Simulation summary

| crystal | space group | case | functional | remark | result |
|---|---|---|---|---|---|
| In2Cu2Co2TiZr | #115 | (110) in-plane biaxial strain of +0.8% | DFT-PBEsol | - | density of states N(E) averaged over approximately E_F ± 0.2 eV 0.914 states/eV per atom; elastic strain energy 0.997 meV/atom; ⟨σ_∥⟩ (tension positive) 1.333 GPa |
| Au2V4CN | #164 | - | DFT (LDA) | - | density of states N(E) averaged over approximately E_F ± 0.2 eV 0.579 states/eV per atom |
| AlGa3N3P | #156 | - | DFT (LDA) | - | density of states N(E) averaged over approximately E_F ± 0.2 eV 0.058 states/eV per atom |
| Pt2NbSe3Te3 | #156 | - | r2SCAN+D3(BJ) | - | density of states N(E) averaged over approximately E_F ± 0.2 eV 0.367 states/eV per atom |
| Sc2RuPt | P4/mmm | +3% biaxial strain in the (100) plane, other dimensions held | DFT-PBEsol | doubtful | density of states N(E) averaged over approximately E_F ± 0.2 eV 0.247 states/eV per atom; mean Fermi velocity ⟨v_F⟩ 5.105 10⁵ m/s |
| HfTaV4 | F-43m | - | DFT-PBEsol | - | density of states N(E) averaged over approximately E_F ± 0.2 eV 1.794 states/eV per atom |
| InZrY | #194 | - | rev-vdW-DF2 | - | density of states N(E) averaged over approximately E_F ± 0.2 eV 1.481 states/eV per atom |
| RuMnCo2Sc2Ge4 | #21 | - | DFT (LDA) | not the ground state | density of states N(E) averaged over approximately E_F ± 0.2 eV 0.760 states/eV per atom; near-E_F spin polarization -24.82 %; maximum spin magnetic moment on a single atom 0.709 μ_B |
| Sn3Se2 | #139 | - | BEEF-vdW | - | density of states N(E) averaged over approximately E_F ± 0.2 eV 0.324 states/eV per atom |
| InMg7 | #187 | - | DFT-r2SCAN | - | density of states N(E) averaged over approximately E_F ± 0.2 eV 0.391 states/eV per atom |
| AgPtZn2 | #123 | - | DFT-PBEsol | - | density of states N(E) averaged over approximately E_F ± 0.2 eV 0.218 states/eV per atom; G_VRH 50.08 GPa; isotropic Young's modulus in the Voigt–Reuss–Hill (VRH) scheme 134.6 GPa; elastic stiffness constant C11 250.0 GPa; elastic stiffness constant C12 79.27 GPa; elastic stiffness constant C13 121.7 GPa |
| MnCo | Pmma | - | optB86b-vdW | - | density of states N(E) averaged over approximately E_F ± 0.2 eV 1.011 states/eV per atom; mean Fermi velocity ⟨v_F⟩ 2.758 10⁵ m/s |